DFT results

Calculations on CaWO4 (space group I41/a) with an optimally tuned hybrid with spin-orbit coupling yield a computed band-gap energy of 6.57 eV. Calculations on La2ZnNiO6 (space group R-3, rhombohedral) with HSE06 yield an average volume per atom of 11.5 Å³ per atom. With r2SCAN, we obtain for the (10-2) SrHg12Cd11O24 surface (space group C2/m, monoclinic) (remark: perhaps lowered by a distortion) a surface energy of 0.45 J/m². Calculations on VNiGe (space group Pnma, orthorhombic) with r2SCAN yield a density ρ of 7.66 g/cm^3, an energy relative to the most stable decomposition products of -56 meV atom⁻¹, a cohesive energy of the solid of 4.80 eV atom⁻¹ and a density of states at the Fermi energy of 0.15 per eV per atom. With r2SCAN, we obtain for PtSnSi (space group R-3m, rhombohedral) an average volume per atom of 19.8 Å³ per atom. With HSE06, we obtain for Rb2MnO4 (space group Pnma, orthorhombic) a computed minimum direct band gap of 1.90 eV. With r2SCAN, we obtain for the V_Si^× defect in HT-clinoenstatite MgSiO3 (Si-rich) a formation energy E_f of 12.82 eV. With RPBE, we obtain for CaPd6In6 (space group Immm, orthorhombic) a RPBE adsorption energy of H of -0.07 eV and a ΔE_H* − ΔE_S* (RPBE) of 1.28 eV. With r2SCAN+rVV10, we obtain for Sc3GeTe2 (space group P-3m1, trigonal) a density ρ of 5.37 g/cm^3, an energy relative to the most stable decomposition products of 35 meV atom⁻¹, a cohesive energy of the solid of 4.87 eV atom⁻¹ and a density of states at the Fermi energy of 0.39 per eV per atom. With r2SCAN+rVV10, we obtain for the (100) Cu2ZnSiTe2Se2 surface (space group C2, monoclinic) (remark: about 0.6 eV more on a face of like energy) a χ (semilocal DFT) of 3.67 eV and a VBM depth below vacuum (semi-local functional) of 4.58 eV. Calculations on BiAsTe3 (space group Pnma, orthorhombic) with r2SCAN+D4 yield a ΔHf of -0.09 eV atom⁻¹. Calculations on YTiNi (space group P4/nmm, tetragonal) with revTPSS yield a ΔHf of -0.27 eV atom⁻¹. With DD-r2SCANH with spin-orbit coupling, we obtain for Na2Se2O7 (space group P-1, triclinic) a computed band-gap energy of 7.67 eV. Calculations on the (001) Ta3Al surface (space group Cmcm, orthorhombic) with r2SCAN+rVV10 yield a vacuum work function of 4.98 eV. With r2SCAN, we obtain for HfMn2 (space group P63/mmc) a shear modulus G of 85 GPa and a Young modulus of 191 GPa. With r2SCANh, we obtain for Ca7Pd8ScTe8O48 (space group P1, triclinic) (remark: the magnetic order is undecided) a maximum magnetic moment on an individual atom of 0.57 μB and a μ0M of 0.01 T. Calculations on V5Al2C3 (space group R-3m, rhombohedral) (compare: mixture) with RPBE yield a volume calculated with the RPBE functional of 11.63 Å³ per atom and a RPBE formation energy of -0.504 eV atom⁻¹. Calculations on BiBO3 (space group P2_1/c, monoclinic) with derived from a search for surface states (r2SCAN) yield a surface-to-bulk band gap ratio (semilocal DFT) of 100 %. With r2SCAN, we obtain for the (10-11) Ba8Pt7HfTe8O48 surface (space group P312, trigonal) (remark: may be polar) a surface energy of 1.02 J/m². With r2SCAN, we obtain for NaLi3GeO4 (space group I4/m) a B0 of 70 GPa. Calculations on the (0001) surface of Bi4GeTe7 (space group P-3m1) with the study of adsorption in HSE06 (starting from r2SCAN+D4's structures) yield a ΔE_ads(CO) at the HSE06 level of -0.04 eV. With r2SCAN, we obtain for V6CoGe (space group Pm-3) a density ρ of 7.07 g/cm^3, an energy relative to the most stable decomposition products of 39 meV atom⁻¹, a cohesive energy of the solid of 4.81 eV atom⁻¹ and a density of states at the Fermi energy of 1.25 per eV per atom. With r2SCAN, we obtain for Mg4Hg3Sn (space group P4/mmm, tetragonal) a density ρ of 7.96 g/cm^3, an energy relative to the most stable decomposition products of 33 meV atom⁻¹, a cohesive energy of the solid of 1.62 eV atom⁻¹ and a density of states at the Fermi energy of 0.32 per eV per atom. Calculations on CsBaI3 (space group Cmcm, orthorhombic) with HSE06 yield a computed band-gap energy of 4.59 eV.